Simulation summary

reaction HfCp2Cl2* → Hf(cyclo[CCHCHCHCH])CpCl2* + H* on Hf/N-terminated HfN(100); rev-vdW-DF2 (remark: the barrier may be too low, as DFT didn't follow the whole path); d_TS(C-H), breaking bond 1.46 Å; transition-state imaginary-mode wavenumber with immobile slab atoms, sign dropped 414 cm^-1; net Bader charge on the adsorbate in the activated complex -1.27 e; ΔZPE‡ (forward) -0.14 eV
Mo at the Σ3 (112)[1-10] symmetric tilt grain boundary in fcc Rh, substituting for Rh, 2.83 solute atoms per nm²; r2SCAN meta-GGA (remark: the solute's site lies off the boundary plane); shortest Mo-Rh contact 2.57 Å; Bader charge of the Mo solute 1.07 e; grain boundary expansion relative to the clean boundary, measured along the boundary normal 0.02 Å
one H2S molecule on free-standing graphene with a hexagonal pore made by removing one C6 ring; rev-vdW-DF2 on r²SCAN+rVV10 geometries (remark: r2SCAN+rVV10 missed its lab check on the few such cases measured; one such state, which may not be the lowest); ΔE for dissociative chemisorption from the free gas -9.71 eV
m-ZrO2 (-111) slab in vacuum (P21/c, 6 cation layers), with 2 H2O taken up on each face, doped with 1 La for Zr and 1 interstitial H per 44 Å² cell, dopants in the outermost cation layer; one-shot HSE06 on r²SCAN+rVV10 orbitals and geometries (remark: not checked against measurements; sensitive to the arrangement of H; the k-mesh can miss a band edge); ionization energy (IE) on the side nearer the dopant atoms 6.66 eV; IE (face away from the dopants) 7.33 eV; E_EA at the dopant-side face 1.28 eV; E_EA at the face opposite the dopant side 1.95 eV; calculated VBM–CBM gap (counting any surface states) 5.38 eV
HZO [Pc], point defect W(Hf), polar orthorhombic phase, Hf and Zr in alternate (001) planes, charge +1, spin 1/2, about C1 symmetry, nucleus: W with 7 O at 1.93 to 2.21 Å, part of the defect and with the most spin; PBEsol on HSE06 geometries (remark: transition-metal guests' couplings missed their lab check; much of the isotropic part may be the PAW potential's error; the PAW potential made test molecules' isotropic parts too large; the orbital term is left out, and may be large; the isotropic part lacks core polarization); ¹⁸³W isotropic hyperfine coupling constant -110 MHz
aluminum antimonide, point defect Zn(i), uncharged defects, concentration 1×10^20 cm^-3; PBEsol (partly with r²SCAN force constants) + T-matrix and Boltzmann transport (remark: the same calculation in r2SCAN missed its lab check); mean defect-induced phonon scattering rate at 0.5 THz 0.13 ns⁻¹; mean defect-induced phonon scattering rate at 1 THz 5.3 ns⁻¹; mean defect-induced phonon scattering rate at 1.5 THz 84 ns⁻¹; mean defect-induced phonon scattering rate at 2 THz 50 ns⁻¹; mean defect-induced phonon scattering rate at 3 THz 21 ns⁻¹
monoclinic gallium oxide, point defect Se(O), threefold-coordinated O site with two octahedral Ga neighbors, charge state +2, Se relaxed off-site, no free-carrier scattering, 1×10²⁰ defects/cm³; HSE06 (partly with r²SCAN force constants) + T-matrix and Boltzmann transport (remark: the same calculation in r2SCAN missed its lab check on dopants that give free carriers; the longest shear waves are probably too slow); ⟨τ_ph-def⁻¹⟩ at 1 THz (mass difference only) 0.067 ns⁻¹
CO adsorbate on chlorinated α-Al2O3(0001) with σ(terminal Cl) = 5.1 nm⁻² and σ(bridging OH) = 5.1 nm⁻², coverage 0.73 × 10¹⁴ cm⁻², molecular state; rev-vdW-DF2//r²SCAN+rVV10 (remark: not checked against measurements); adsorption energy E_ads (negative = exothermic) -0.22 eV
cluster of 3 Re atoms on the clean rutile TiO2(110) surface, minimum-energy configuration found, non-reacted with the surface; r²SCAN+rVV10 (remark: this method missed its lab check; depends on the slab's thickness); excess energy per atom relative to the bulk metal 3.26 eV; cohesive energy per atom of the adsorbed cluster, including its bonding to the surface, vs. free atoms (positive = bound) 4.70 eV
cadmium telluride, point defect Te(i), M_tot = 0 μ_B at q = +2, M_tot = 1 μ_B at q = +1; r2SCAN meta-GGA (remark: the same atoms are lower as another defect; one charge would lose its carrier to a band; such values missed their lab check); structural relaxation energy of the q = +1 state from the atomic positions of the q = +2 state 0.79 eV
hydroxylated wurtzite ZnO(10-10), with 3.0 terminal OH, 3.0 bridging OH and 3.0 H2O per nm², surface O atom (bonded to H and Zn, and to Zn of the adsorbate; accepting an H bond from O; 0.1 Å above the adsorbate-free surface's top heavy atom) beside the adsorbed product of the step O-H* + ZnEt2 → O-ZnEt* + C2H6, coverage 0.75 per nm²; r²SCAN+rVV10 (remark: the product may have lower forms); bond length d(O-H) 0.96 Å; bond length d(O-Zn) 1.97 Å; surface–adsorbate O–Zn bond length 2.02 Å; d(H···A) of the H-bond accepted from O 1.86 Å
uncovered AlN (10-10) crystal face, etch step *AlCl + HCl(g) → *AlCl-Cl + H (on 1 N), where Cl is shared with Al (HCl splitting its H-Cl bond; once the site has reacted with 1 HCl), simulation cell of 0.93 nm²; HSE06-D3(BJ)//r²SCAN+rVV10 (remark: not checked against measurements; a barrierless path may exist; a higher saddle may lie on the way; the molecule first splits at other atoms; the saddle covers only a later part of the step); forward barrier from the starting geometry of the path 0.36 eV; barrier height relative to the separated reactants -2.90 eV
reaction Ni(tmeda)Cl2* → NiCl2* + tmeda* on Al/Ni-terminated NiAl(110) precovered with 21.9 Ni per nm², 1.64 nm² cell, tmeda: tetramethylethylenediamine; harmonic transition-state theory on RPBE//rev-vdW-DF2 (remark: may include the slab's own magnetism; the program warned about an electronic state; an adsorbed state may be short-lived; the path may rise further; only an estimate, as no saddle converged; may be too fast, as any rise to the separated fragments isn't counted; may be bound too weakly, as this method favours another spin); lg(k_fwd/s⁻¹) at 200 °C 13.0; lg(k_fwd/s⁻¹) at 300 °C 13.1; lg(k_fwd/s⁻¹) at 400 °C 13.1
H impurity in a Σ5(001) twist boundary of FCC Ir, solute in interstitial positions, 1.35 per nm² of boundary area; r2SCAN meta-GGA; shortest H-Ir contact 1.86 Å; Bader charge of the H solute -0.11 e; grain boundary expansion relative to the clean boundary, measured along the boundary normal 0.03 Å
substitutional P on the Ta site 3.3 Å below the N-terminated ε-TaN(10-11) surface; rev-vdW-DF2; shortest P–Ta distance 2.40 Å
short-circuited metal-insulator-metal stack (metal: Mo(110), insulator: wurtzite Al0.67Sc0.33N(0001)), 8 cation planes thick, ordered alloy with zigzag chains of the rarer cation, bcc Mo strained to fit the film, abrupt single-domain model, with 1 N removed and 1 O added for each outermost cation at its top interface, polarized toward the top interface, planes counted from the interface that the polarization points away from; r²SCAN+rVV10 (remark: not checked against measurements); Fermi-level density of states of cation layer 7 0.0041 per eV per cation; Fermi-level density of states of cation layer 8 0.098 per eV per cation
O_i in a-InGaZnO4, defect charge state -1, O forming bonds of 1.90 Å with Ga and of 1.94 and 2.08 Å with Zn; r2SCAN meta-GGA (remark: a learned potential made the glass); net Bader charge of that oxygen atom -0.94 e
clean rutile SnO2(110), ordered monolayer of the alcohol C4H10O (R-OH → RO* + H*, R = butyl, H* on a surface anion), areal density 2.33 nm⁻², 1-molecule supercell; r²SCAN+rVV10 on rev-vdW-DF2 geometries (remark: this kind of calculation missed its lab check; sensitive to the slab's thickness; such changes were mostly too negative); change in work function after coating, taken as the vacuum-level step with band bending neglected -1.31 eV
a free-standing (010) film of 6 cation layers cut from antipolar orthorhombic (Pbca) HfO2, indexed on a 10.0 × 5.2 × 5.0 Å cell, with 2 × (O replaced by 2 F) on each face per 50 Å² cell; one-shot HSE06 on r²SCAN+rVV10 orbitals and geometries (remark: not checked against measurements); surface energy σ (mean of both faces, relative to the crystal and free HF and H2O at 0 K) -0.06 J m⁻²; excess energy over the bulk monoclinic (P21/c) polymorph and free HF and H2O molecules at 0 K 41.7 meV per cation; total energy of the corresponding bulk phase relative to the bulk m-phase (P21/c) 56.9 meV per cation
non-crystalline In–Ga–Zn oxide with [In]:[Ga]:[Zn] = 1:3:2, Zn atom (bonded to 4 O; 3.33 Å from the defect) at interstitial H (charge +1; as a hydroxyl; nearest metals Ga at 2.4 Å, Zn at 2.6 Å, In at 3.0 Å, Ga at 3.1 Å and Zn at 3.3 Å); LAK on r²SCAN geometries (remark: such values missed their lab check; a learned potential made the glass); ⁶⁷Zn C_Q 32.9 MHz
transition state for conversion of GeH3OH and H2O into GeH2(OH)2 and H2 by homogeneous vapor-phase protonolysis, on the S = 0 spin surface; ωB97X-D3(BJ); forming H-H bond distance 1.12 Å; Mayer BO (H-H, forming) 0.41
copper(I) iodide [F-43m], shear plane (111), shear direction [11-2], remaining stresses zero; GGA-PBEsol (remark: the same calculation in r2SCAN missed its lab check; another distortion may set in much earlier); ideal shear strength (first maximum of the true stress) 2.49 GPa
Ga dangling bond (backed by three N) with added NH2 near the interface of HfO2 on GaN(0001), in the GaN, 0.7 Å away from interface 1 with HfO2, gallium face (0001); TASK (remark: one site in one model; a lower structure may be missing; the passivant also bonds to other atoms; its depth differs with its charge; the same calculation in HSE06 missed its lab check); energy of the +2/0 transition level relative to the valence-band edge of GaN 0.02 eV
the aqueous cleavage of the Si-O bond of Si(CH2Cl)(CH3)2-OSiH3 (a cluster model of a silylated oxide or low-k film) by water, 3 further explicit waters, in pure water, associative path; LC-ωPBE-D3(BJ)/SMD//B3LYP-D4 (remark: this method missed its lab check); maximum Gibbs energy rise from the reactants or any minimum to a later transition state at 25 °C 137.0 kJ/mol; lg(k/s⁻¹) per bond from Eyring theory in pure H2O at 25 °C -11.2
WSi2 [I4/mmm], Si on W's site paired with one W vacancy; GGA-PBEsol (remark: the same calculation in r2SCAN missed its lab check on diffusion in compounds; a lower path may exist); E_m in the basal plane 4.67 eV; basal-plane migration barrier relative to the lowest metastable state on the path 4.48 eV; migration barrier along c 6.81 eV
hafnium carbide [Fm-3m], point defect Au(C), chemical potentials bounded by the elemental phases or spontaneous vacancy formation, competing compounds not considered; r2SCAN meta-GGA (remark: not checked against measurements); defect formation energy of dissolved Au, Hf-rich chemical potentials, bulk Au reference 3.05 eV; defect formation energy of dissolved Au, C-rich chemical potentials, bulk Au reference 4.49 eV
Cl-terminated Si(100)-(2×1) (one Cl per dimer atom), surface Si atom (bonded to 3 Si, and to C of the adsorbate; 1.9 Å below the adsorbate-free surface's top heavy atom) beside reacted C2H2 (turned into C2H2Cl (with Cl from the slab, on Si)), at a coverage of 0.85/nm²; r²SCAN+rVV10 (remark: other products may be lower); minimum bond distance r_min(Si–Si) 2.36 Å; longest Si–Si bond length 2.42 Å; surface–adsorbate Si–C bond length 1.85 Å
amorphous In-Zn oxide (In:Zn = 1:5), In atom (bonded to 5 O; 3.37 Å from the defect) at an O vacancy holding two H (charge +2; as one H on metal and a hydroxyl; the missing O was bonded to 4 Zn; nearest metals Zn at 1.9 Å, Zn at 2.0 Å, Zn at 2.2 Å, Zn at 2.4 Å and Zn at 2.7 Å); LAK on r²SCAN geometries (remark: such values missed their lab check, which had only other elements; a learned potential made the glass); quadrupole coupling constant C_Q of ¹¹⁵In -160 MHz
gallium nitride, (Si(Ga) + Li(Ga)) complex, charge +1, spin 1, about C1 symmetry, nucleus: Ga with 4 N at 1.93 to 1.98 Å, 1.94 Å from the atom with the most spin; PBEsol on HSE06 geometries (remark: the isotropic part lacks core polarization); Fermi contact term for ⁶⁹Ga -37.7 MHz; axial hyperfine coupling constant b of ⁶⁹Ga (with A∥ = a + 2b) 1.02 MHz
the reactant complex of the gas-phase protolysis PtF6 + CH3C(O)OH → Pt(CH3C(O)O)F5 + HF, triplet; ωB97M-V//ωB97X-D3(BJ) (remark: not checked against measurements; strong spin-orbit coupling is left out); enthalpy change from the free reactants at 298 K -138.5 kJ/mol
originally bare ZrN(100) in which 1.2 N per nm² were replaced by 2 O apiece, reaction N(surface) + 2 H2O(g) → 2 O(surface) + NH3(g) + 1/2 H2(g), surface area of 0.84 nm² per cell; r²SCAN+rVV10 (remark: not checked against measurements); mean differential reaction energy over the range from zero to this coverage -1.91 eV
non-crystalline In–Ga–Zn oxide with [In]:[Ga]:[Zn] = 1:4:1, O atom (bonded to 2 Ga and 1 Zn; 3.72 Å from the defect) at interstitial H (charge -1; as H on metal; nearest metals In at 1.9 Å, Ga at 1.9 Å, Zn at 2.6 Å, Ga at 2.8 Å and Zn at 3.1 Å); r2SCAN meta-GGA (remark: not checked against measurements; a learned potential made the glass; usually not the lowest form at this charge; includes a lasting rearrangement of the glass; without the cell's charged background, about 0.2 eV higher per unit of positive charge; with the core hole its sign may differ); initial-state O 1s binding energy relative to the average for oxygen in the defect-free film -0.06 eV; O 1s BE shift (initial state only, same atom, defective minus pristine) -0.08 eV